a near-interface V_S–H complex for h-BN on single-layer MoS2 (1.5 Å into the monolayer MoS2 from interface 1) was studied in HSE06+D3(BJ) (remark: one site in one model; shallow levels aren't counted; includes a wider rearrangement of the stack), where its energetically favoured charge state with the Fermi level at the valence-band maximum of single-layer MoS2 equals 1 e and its most stable charge state for EF at the CBM of single-layer MoS2 equals -1 e.

a V_S–H pair near the amorphous SiO2/1L MoS2 heterointerface (1.5 Å into the monolayer MoS2 from interface 1) was studied in TASK (remark: one site in one model; shallow levels aren't counted), where its energetically favoured charge state with the Fermi level at the valence-band maximum of single-layer MoS2 equals 1 e and its most stable charge state for EF at the CBM of single-layer MoS2 equals -1 e.

Within HSE06+D3(BJ), substitutional S on the O site near the interface of amorphous Al2O3 on monolayer MoS2 (6.6 Å into the amorphous Al2O3 from interface 1, at a site bonded to 3 Al) (remark: one site in one model; shallow levels aren't counted; includes a wider rearrangement of the stack) is found to have an energetically favoured charge state with the Fermi level at the valence-band maximum of single-layer MoS2 of 2 e and a most stable charge state for EF at the CBM of single-layer MoS2 of 0.00 e.